LaAg<sub>2</sub>Si<sub>2</sub> (I4/mmm) was studied in HISS, where its density of states within about 0.4 eV of the Fermi energy equals 0.210 states/eV per atom.
Fe<sub>3</sub>Pd<sub>13</sub> (Amm2) was studied in DFT-HSE06, where its density of states within about 0.4 eV of the Fermi energy equals 0.421 states/eV per atom, its spin polarization near the Fermi level equals -51.91 % and its maximum local spin moment equals 3.825 μB.
Within HSE12, layered perovskite Sr2RuO4 (I4/mmm) is found to have a density of states within about 0.4 eV of the Fermi energy of 0.328 states/eV per atom.
A W<sub>Al</sub> center in MnAl (manganese aluminum) (Pm-3m) (25% W doping) was studied in DFT (LDA), where its density of states within about 0.4 eV of the Fermi energy equals 0.933 states/eV per atom, its spin polarization near the Fermi level equals -61.46 %, its net spin magnetization integrated over the cell equals 4.822 μB and its maximum local spin moment equals 1.220 μB.
A neutral Y vacancy in YZrPSe (R3m) (28-atom cell) was studied in BLYP, where its density of states within about 0.4 eV of the Fermi energy equals 0.393 states/eV per atom.
Co<sub>2</sub>Al<sub>5</sub> (P6<sub>3</sub>/mmc) was studied in WC, where its density of states within about 0.4 eV of the Fermi energy equals 0.282 states/eV per atom.
Within DFT (LDA), a neutral vanadium-on-selenium antisite defect in V<sub>5</sub>Se<sub>2</sub>S<sub>2</sub> (C2/m) (27 atoms per supercell) is found to have a density of states within about 0.4 eV of the Fermi energy of 0.747 states/eV per atom.
Within r2SCAN+rVV10, 4Hb-tantalum disulphide is found to have a density of states within about 0.4 eV of the Fermi energy of 0.506 states/eV per atom.